First-principles data

BrF₅ (Cmc2₁, no. 36), 4.5 GPa by r2SCAN+D3(BJ)-ATM → theoretical band gap 3.85 eV
InGaAlAs₃ (P3m1, no. 156) by TASK → theoretical band gap 1.18 eV
cinnabar-type HgO, +2.4% uniaxial deformation along [0001] by B3PW91 → theoretical band gap 3.04 eV [observed: unstrained HgO (Pnma): band gap 2.21 eV (300 K)]
ZrMoSi6 (P4/mmm), on the lattice of ZrMoAl6 by PBEsol+DMFT → theoretical band gap 0.00 eV
PtAg₈ (I4/mmm, no. 139) by r2SCAN+rVV10 → theoretical band gap 0.00 eV
tetragonal SiS2 (I-42d), -4.5% uniaxial strain along [001], other dimensions held by HSEsol → theoretical band gap 3.98 eV
RhIr2Al3 (P4/mmm) by M06-SX → theoretical band gap 0.00 eV
In5AlP4Sb2 (P3m1), +1.5% uniaxial strain along [1-100] by PBE0 (remark: doubtful) → theoretical band gap 0.31 eV
MgZrNi₂ (Immm, no. 71) by PBEsol → theoretical band gap 0.00 eV
CdHgZn₂Te₄ (P-42m, no. 111) by LDA → theoretical band gap 0.52 eV
In2Ga3As4P (I-4m2) by SCAN+rVV10 → theoretical band gap 0.47 eV
VCr3S6 (R-3) by evGW0@r2SCAN (remark: not the ground state) → theoretical band gap 1.15 eV
TiMoTaSe₆ (P3m1, no. 156) by HSE06 → theoretical band gap 0.00 eV
CdI₃ (C2, no. 5) by DD-PBE0 → theoretical band gap 3.30 eV
Sr₂RuZnO₆ (C2/m, no. 12) by PBEsol+SOC → theoretical band gap 0.00 eV
Zr₄NiPd (I422, no. 97) by HSE06 → theoretical band gap 0.00 eV
Ba₃SiO₅ (P-43m, no. 215) by evGW0@r2SCAN → theoretical band gap 4.66 eV
MgAg₄Sn (F-43m, no. 216), in the unit cell of MgCu₄Sn by OFR2 → theoretical band gap 0.00 eV
TiZr₂S₂Se₄ (C2/m, no. 12), (010) plane strained biaxially by +2.25% by LDA (remark: doubtful: the gap is so narrow that the bands may be crossed or inverted) → theoretical band gap 0.02 eV
MnP-type PtSi, (100) biaxial strain, ε∥ = +3%, ε⊥ = 0 by r2SCAN → theoretical band gap 0.00 eV [observed: unstrained PtSi (B31, Pnma): band gap 0 eV (a metal, no gap)]
NaGaGeSe2S2 (C2) by B3LYP → theoretical band gap 3.46 eV
CoHgC₄N₄Se₃S (P1, no. 1), in the unit cell of CdHgC₄N₄Se₃S by evGW0@r2SCAN → theoretical band gap 3.38 eV
FrLaO2 (P63/mmc) by WC → theoretical band gap 2.78 eV
Be₂Sn₂P₃As (C2, no. 5), (001) biaxial strain, ε∥ = +2.4%, ε⊥ = 0 by PBEsol → theoretical band gap 0.66 eV
Fe₂Co (I4/mmm, no. 139) by PBEsol → theoretical band gap 0.00 eV
Cu₄AlGaS₆ (Cm, no. 8), (001) plane strained biaxially by -1.2% by HISS → theoretical band gap 0.00 eV
Ba₄Mg₂CuAuSn₄ (Imm2, no. 44) by r2SCAN → theoretical band gap 0.00 eV
RbKNaAs (P6₃mc, no. 186), in the unit cell of RbKNaSb by rSCAN → theoretical band gap 0.21 eV
AgCu2Al (Pmm2) by HSE06 → theoretical band gap 0.00 eV
BaAl (Pm-3m) by HSE03 → theoretical band gap 0.00 eV
FePt₄ (I4/m, no. 87) by HSE06 → theoretical band gap 0.00 eV
BaPtSe6 (P-1) by PBE0-1/3 → theoretical band gap 2.77 eV